amorphous SiO2 surface model (OH coverage = 4.1 nm⁻²), band of the Si-O stretch of OH bonded to Si (mixed with the motion of the slab's own bonds; the lower in wavenumber of 2 such; 4 modes per cell) at the reacting site before the step O-H* + SiMe2(NMe2)2 → O-SiMe(NMe2)2* + CH4, 1.5 nm² cell; r2SCAN+rVV10 (remark: one small patch, and a learned potential made the glass); mean length of the stretching bonds 1.621 Å; Cartesian force constant between the bond's two atoms (along the bond) 27.8 eV/Å²; share of the named motion in the band 73 %
hydroxylated (001) surface of monoclinic HfO2 with 7.6 bridging OH groups per nm², band of the O-H stretch of weakly hydrogen-bonded OH bonded to two Hf (one mode per cell) at the reacting site before the step O-H* + O-MoO2Cl* → (O)2MoO2* + HCl (earlier: MoO2Cl2 binds at O-H and loses Cl as HCl), 1.1 nm² cell; rev-vdW-DF2; mean length of the stretching bonds 0.975 Å
β-phase Si3N4 (0001) surface with areal densities of 6.0 NH2/nm² and 6.0 NH/nm², band of the Si-N stretch of NH bonded to Hf and Si (mixed with the rock of NH2 bonded to Si; one mode per cell) at the reacting site after the step N-H* + HfCp(NMe2)3 → N-Hf(C5H5)(NMe2)2* + HNMe2, 1.5 nm² cell; DFT-PBEsol (remark: the product may have lower forms); mean length of the stretching bonds 1.736 Å
fluorinated α-Al2O3(1-102), with 8.2 terminal F and 8.2 bridging F per nm², band of the Al-F stretch of F bonded to Al (the higher in wavenumber of 2 such; one mode per cell), 1.2 nm² cell; rev-vdW-DF2; mean length of the stretching bonds 1.639 Å
bare (110)-oriented Mo, band of the Co-C stretch of CH bonded to two C and Co (one mode per cell) at the reacting site after the step CoCp(CO)2 → Co(C5H5)(CO)* + CO*, 1.1 nm² cell; r2SCAN+rVV10 (remark: the product may have lower forms); mean length of the stretching bonds 2.081 Å; Cartesian force constant between the bond's two atoms (along the bond) 4.7 eV/Å²; share of the named motion in the band 64 %
Si0.5Ge0.5(100) bearing OH at the Si end and H at the Ge end of each dimer, zigzagging along the dimer row, band of the Mo-O stretch of O bonded to Mo and Si (mixed with the Si-O stretch of O bonded to Mo and Si; one mode per cell) at the reacting site after the step O-H* + MoO2Cl2 → O-MoO2Cl* + HCl, 1.2 nm² cell; DFT-PBEsol (remark: one random arrangement of the alloy; the product may have lower forms); mean length of the stretching bonds 1.831 Å
amorphous InGaZnO4 with 6.9 OH per nm², band of the Ga-O stretch of OH bonded to Ga (the higher in wavenumber of 2 such; one mode per cell) at the reacting site before the step O-HfCl3* + H2O → O-HfCl2(OH)* + HCl (earlier: HfCl4 binds at O-H and loses Cl as HCl), 1.2 nm² cell; DFT-PBEsol (remark: one small patch, and a learned potential made the glass; other bonds also changed, which the equation doesn't show); mean length of the stretching bonds 1.786 Å
bare (111)-oriented Ir, band of the C-H stretch of CH3 bonded to N (the higher in wavenumber of 2 such; 2 modes per cell) at the reacting site before the step SiMe3* → SiMe2* + Me* (earlier: SiMe3(NMe2) dissociates at its bond to NMe2), 1.0 nm² cell; DFT-PBEsol; mean length of the stretching bonds 1.107 Å
bare Ru(0001), band of the symmetric C-H stretch of CH2 bonded to C and three Ru (one mode per cell) at the reacting site after the step ZnEt* → Zn* + Et* (earlier: ZnEt2 dissociates at its bond to Et), 1.0 nm² cell; DFT-PBEsol (remark: the product may have lower forms); mean length of the stretching bonds 1.183 Å